Calculated properties

r²SCAN predicts that YTaON2 [P-1] has a cohesive energy per atom with spin-orbit coupling (SOC) of 7.03 eV/atom. r2SCAN+rVV10 gives K4HfS4 (potassium hafnium sulfide) [P-1] a cohesive energy per atom with spin-orbit coupling (SOC) of 4.08 eV/atom. r2SCAN+rVV10 predicts that PtC2N2H8Cl2 [P-1] has a cohesive energy per atom with spin-orbit coupling (SOC) of 3.86 eV/atom. r²SCAN gives RbTaN2 (rubidium tantalum nitride) [I-42d] a cohesive energy per atom with spin-orbit coupling (SOC) of 5.56 eV/atom. r²SCAN gives magnesium hafnate [Pnma] a cohesive energy per atom with spin-orbit coupling (SOC) of 6.61 eV/atom. r2SCAN+rVV10 gives C30H18N10PtS6 [P-1] a cohesive energy per atom with spin-orbit coupling (SOC) of 5.23 eV/atom. r²SCAN predicts that La2PtO4 [I4/mmm] has a cohesive energy per atom with spin-orbit coupling (SOC) of 6.23 eV/atom. r²SCAN gives Ca2Hf3S8 (calcium hafnium sulfide) [C2/m] a cohesive energy per atom with spin-orbit coupling (SOC) of 5.50 eV/atom.